Computed values

Mg7Sc (Fm-3m), neutral Sc vacancy, 64-atom cell, Sc-rich by r2SCAN-L (remark: doubtful: it includes the strain energy of another functional's geometry) -> ΔEf 1.09 eV